crystal; space group; method; cell volume per atom [A^3/atom]
Ba2PI; R-3m; HSE; 41
Cs9I4Cl5; I4/mmm; GGA-PBE; 83